HfCl4 adsorbed on a full inhibitor layer of butyl(dimethylamino)dimethylsilane (bound by SiMe2(nBu)(NMe2) → SiC8H20N* + ½ H2; 1.3 per nm²) on bare (111) face of copper (slab cell with a surface area of 1.48 nm²) was studied in optB88-vdW//r2SCAN+rVV10 (remark: not checked against measurements; it binds more strongly between the inhibitors), where its adsorption energy for molecular (undissociated) adsorption, negative if favorable equals -0.71 eV.
loss of one H atom from adsorbed NH2 to the surface, forming NH* and H*, on Si-terminated TiSi2 (C54) (111) was studied in harmonic transition-state theory on r2SCAN+rVV10//rev-vdW-DF2 (remark: the same calculation in rev-vdW-DF2 missed its lab check on barriers), where its 200 °C forward rate constant, log10(k/s⁻¹) equals 2.1, its 300 °C forward rate constant, log10(k/s⁻¹) equals 4.0, its 400 °C forward rate constant, log10(k/s⁻¹) equals 5.4 and its log10 kb (s⁻¹ per site, unit coverages) at 300 °C equals 4.0.
Within ωB97M-V with measured sublimation enthalpies, the reaction MoCp(CO)2(NO)(g) + 3 H2O(g) → Mo(s) + HCN(g) + 6 CO(g) + 5 H2(g) (remark: this method missed its lab check) is found to have an enthalpy change of the reaction at 298 K of 3.69 eV.
Within optB88-vdW//r2SCAN+rVV10, the reaction O-H* + SiMe3(OMe) → O-SiMe3* + MeOH (SiMe3(OMe) = methoxytrimethylsilane) on amorphous HfO2 with 6.7 OH per nm² (1.19 nm² cell) (remark: r2SCAN+rVV10 missed its lab check on barriers; one patch of a glass that a learned potential made) is found to have a surface reaction barrier starting from the adsorbed state of 1.12 eV and an ETS relative to the separated reactants of -0.20 eV.
A Ga atom (bonded to 4 O; 2.92 Å from the defect) at interstitial H (charge -1; as H on metal; nearest metals Ga at 1.5 Å, Ga at 2.9 Å, Ga at 2.9 Å, Ga at 3.0 Å and Ga at 3.3 Å) in amorphous Ga2O3 was studied in r2SCAN (remark: such values missed their lab check; a learned potential made the glass; usually not the lowest form at this charge), where its C_Q(⁷¹Ga) equals -21.7 MHz and its electric field gradient asymmetry parameter equals 0.24.
rutile-type TiO2 with 1 Zn and 2 Ta substituted on the Ti sublattice per 8-formula-unit cell (minimum-energy arrangement among those tried, cell and ions relaxed to zero stress, Imm2) was studied in r2SCAN+rVV10 (remark: not checked against measurements), where its ⟨Ta–X⟩ bond length equals 1.975 angstrom, its shortest bond distance involving tantalum equals 1.917 angstrom, its ECN of Ta equals 5.9, its maximum deviation of tantalum from its ideal crystallographic position equals 0.06 angstrom, its ⟨Ti–X⟩ bond length equals 1.956 angstrom and its shortest bond distance involving titanium equals 1.884 angstrom.
Within r2SCAN on r2SCAN+rVV10 geometries, S-site-doped 2H-WS2 (P63/mmc) with an atomic ratio N/(S + N) of 1.56% (5.7×10²⁰ cm⁻³) (bulk layered host at its undoped r2SCAN+rVV10 lattice constants, regularly spaced neutral dopants, without spin-orbit effects) (remark: the same calculation in HSE06 missed its lab check) is found to have a m_opt,c of the pristine host under rigid-band hole doping to the same carrier concentration of 0.928 m0 and a hole optical effective mass perpendicular to c from the rigid bands of the pristine host at equal carrier density of 0.704 m0.
CO on Co/Si-terminated CoSi(100) was studied in RPBE//rev-vdW-DF2 (remark: the same calculation in rev-vdW-DF2 missed its lab check on binding energies), where its harmonic Gibbs free energy of adsorption at 10 Pa and 200 °C equals -0.55 eV, its harmonic Gibbs free energy of adsorption at 10 Pa and 300 °C equals -0.32 eV and its harmonic Gibbs free energy of adsorption at 10 Pa and 400 °C equals -0.10 eV.
Within RPBE//rev-vdW-DF2, the reaction Al(CH3)2(Cp)* → Al(CH3)2* + (Cp)* on Al/Co-terminated CoAl(110) (remark: a lower path, on which other bonds change too, may exist; further bonds break past the saddle; the reactant is unbound in this method, so this means little) is found to have an activation energy from the adsorbed reactant of 0.18 eV.
An O atom (bonded to 3 In; 2.77 Å from the defect) at an O vacancy holding one H (charge +1; as H on metal; the missing O was bonded to 3 In and 1 Zn; nearest metals In at 2.0 Å, In at 2.2 Å, Zn at 2.2 Å, In at 2.7 Å and In at 3.5 Å) in amorphous In-Ga-Zn oxide (In:Ga:Zn = 5:1:3) was studied in HSE06 on r2SCAN geometries (remark: such values missed their lab check; a learned potential made the glass), where its ¹⁷O QCC (C_Q) equals 5.32 MHz.
Within r2SCAN+rVV10, HF on TiN(111) capped by 1 ML F in the N lattice sites of the next layer (molecularly adsorbed at 1.08 per nm²) (remark: an idealized termination) is found to have a shortest H-bond donated by the adsorbate (F–H···F, H···acceptor distance) of 1.84 angstrom and a largest change in F-H bond length on adsorption of 0.006 angstrom.
The reaction O-H* + Ru(PhEt)(Et-chd) → O-Ru(PhEt)(Et-chd·H)* (Ru(PhEt)(Et-chd) = (1-ethyl-1,4-cyclohexadiene)(ethylbenzene)ruthenium) on a-TiO2 with an OH site density of 4.1 sites/nm² (slab cell with a surface area of 1.46 nm²) was studied in optB88-vdW//r2SCAN+rVV10 (remark: not checked against measurements; one patch of a glass that a learned potential made), where its ΔE_rxn (separated reactants → adsorbed products, surface annealed) equals -1.81 eV.
gaseous C2H2 was studied in PBE0-D3(BJ), where its dipole moment μ equals 0.00 D, its HOMO level equals -8.45 eV, its calculated HOMO–LUMO energy gap equals 8.52 eV, its vibrational energy at 0 K equals 71.4 kJ/mol and its S⦵ at 298 K equals 200 J/(mol K).
Within CCSD(T)//ωB97X-D3(BJ), electron attachment to an isolated SiH3(NiPr2) molecule with dissociation into neutral SiH3 and the NiPr2⁻ anion (remark: not checked against measurements) is found to have an Eth (thermochemical, 0 K) of 2.94 eV.
titanium-doped o-Hf0.5Zr0.5O2 (Pbcn), dopant content 6.25% of cation sites (Hf15Zr15Ti2O64 SQS supercell, one configuration, matched to the polar phase's (001) plane at -3% biaxial strain, own lowest-energy orientation) was studied in r2SCAN+rVV10, where its effective coordination number (ECN) of O equals 2.9 and its mean interatomic distance from O to its bonded neighbors equals 2.065 angstrom.
Within rev-vdW-DF2, the band of the O-H stretch of OH bonded to Ga (one mode per cell) at the reacting site after the step H2O(g) → OH* + H* (at an adatom and the nearest rest atom (bare Ga and bare Ga)) on clean GaN(0001)-2×2 with Ga adatoms (1.0 nm² cell) (remark: not checked against measurements; the product may have lower forms) is found to have an IR band intensity per simulation cell (electric field along the surface normal) of 0.3 km/mol.
TiCl4 adsorbed on chlorinated α-Al2O3(0001), with 5.1 terminal Cl and 5.1 bridging OH per nm² (molecularly adsorbed at 0.73 per nm²) was studied in r2SCAN+rVV10, where its surface preparation energy (distortion to the adsorption geometry) equals 0.00 eV, its deformation energy of the adsorbate equals 0.00 eV, its interaction energy (E_int) of the distorted fragments, adsorbate and surface equals -0.26 eV, its E_ads,nl (nonlocal dispersion part of the adsorption energy) equals -0.20 eV, its change in zero-point vibrational energy on adsorption equals 0.01 eV and its highest-frequency harmonic mode of the adsorbate equals 505 1/cm.
An O atom (neighbours Ga at 1.84 Å (which has 3 O), Ga at 2.04 Å (4 O), Zn at 2.11 Å (5 O), In at 2.34 Å (5 O); 2.87 Å from the defect) at an O vacancy (charge +1; the missing O was bonded to 2 Ga and 1 Zn; nearest metals Ga at 1.8 Å, Ga at 1.8 Å, Zn at 2.1 Å, Ga at 2.9 Å and Zn at 3.5 Å) in amorphous indium gallium zinc oxide with an atomic ratio of In:Ga:Zn = 1:3:2 was studied in LAK on r2SCAN geometries (remark: a learned potential made the glass; this form is never the stable one in HSE06), where its spin-up minus spin-down s-electron count in the atomic PAW sphere equals 0.004 electrons and its atomic p spin population (PAW sphere) equals 0.062 electrons.
Within r2SCAN+rVV10, yttrium-doped ZrO2 in the polar Pca2_1 phase, Y on 18.8% of cation sites with compensating V_O on 4.69% of O sites (zero stress, single Zr26Y6O61 SQS, single domain, axis 1 ∥ long axis, axis 3 ∥ P (fluorite reference)) (remark: not checked against measurements; the polar phase is strongly distorted; a more distorted form of the stress-free polar phase is lower) is found to have a C11 of 307 GPa, a C22 of 378 GPa, a C33 of 380 GPa, a C23 of 132 GPa, a C13 of 100 GPa and a C12 of 126 GPa.
Al(N(CH3)2)Cl2 on the Al/Rh-terminated RhAl(110) surface was studied in r2SCAN+rVV10//rev-vdW-DF2 (remark: the same calculation in rev-vdW-DF2 missed its lab check), where its binding energy to the surface (negative if bound) equals -2.60 eV and its formation energy relative to Al(s), CH4(g), NH3(g), HCl(g) and H2(g) equals -2.98 eV.
Within r2SCAN, a Ge dangling bond (backed by two Si and one Ge) with added H near the interface of SiO2 on relaxed Si0.25Ge0.75(001) (0.9 Å into the Si0.25Ge0.75 from interface 1) (remark: one site in one model; this method missed its lab check) is found to have a Ge-H bond length, charge state 0 of 1.537 angstrom, a harmonic Ge–H stretching wavenumber in charge state 0 of 2061 1/cm, a Ge-H stretch wavenumber with anharmonic correction, charge 0 of 1992 1/cm, a harmonic Ge–D stretching frequency, charge state 0 of 1468 1/cm and an anharmonic Ge-D stretching frequency, charge state 0 of 1433 1/cm.
Within rev-vdW-DF2, O-covered NiSi2(111) surface with Si termination (atomic O adlayer) (lateral cell area: 1.15 nm²) (remark: the surface itself rearranges; lies above a mixture of thinner and denser layers in rev-vdW-DF2; may be far too high, as forms that rebuild the surface were set aside) is found to have an electron work function at a surface coverage of 10.4 nm⁻² of 5.99 eV and a mean Bader charge per adsorbate at 10.4 per nm² of -1.50 e.
Within r2SCAN, oxygen vacancy (V_O) in the vicinity of the Al2O3/Si(001) interface (d = 6.7 Å into a-Al2O3 from interface #1, Si(001) (upper face)/Al2O3, site CN = 3 (to Al)) (remark: one site in one model; includes a wider rearrangement of the stack; not converged with the cell's size; a lower structure may be missing; the same calculation in HSE06 missed its lab check) is found to have a U_eff (q = +1) of 0.08 eV.
Within r2SCAN, substitutional Mn on the Ag site at the (111) intrinsic stacking fault in cubic metallic silver (space group No. 225) is found to have a μ(Mn) at the nearest site to the fault plane of 4.39 μ_B and a local magnetic moment on Mn in the bulk-like region away from the fault of 4.38 μ_B.